First-principles data

compound & case & theory & remark & lower limit of log10 of the uptake-rate ratio Ru(0001)/SiOCH at 150 °C & lower limit of log10 of the uptake-rate ratio Ru(0001)/SiOCH at 250 °C & lower limit of log10 of the uptake-rate ratio Ru(0001)/SiOCH at 350 °C & upper limit of the log10 uptake-rate ratio Ru(0001)/SiOCH at 150 °C & upper limit of the log10 uptake-rate ratio Ru(0001)/SiOCH at 250 °C & upper limit of the log10 uptake-rate ratio Ru(0001)/SiOCH at 350 °C \\
\hline
bare Ru(0001) against SiOCH (modelled by methylated amorphous SiO2 with 2.8 Si-CH3 and 1.4 OH per nm²) & initial uptake of tricarbonyl(1,3-cyclohexadiene)ruthenium after the inhibitor trimethoxy(propyl)silane (100 Pa; a layer with a one-molecule gap in each cell wherever it stays), precursor gas at 10 Pa & transition-state theory on optB88-vdW//r²SCAN+rVV10 (no better than guessing on published processes) & r2SCAN+rVV10 missed its lab check on sticking probabilities; first steps on ideal surfaces, not a film's selectivity; one patch of a glass that a learned potential made; the limits are for a further step that takes 1 s or no time; the slab may have a lower form; this approach missed its lab check on selectivity; uptake on Ru(0001) may be too high & 11.7 & 10.7 & 10.0 & 13.3 & 12.6 & 11.4 \\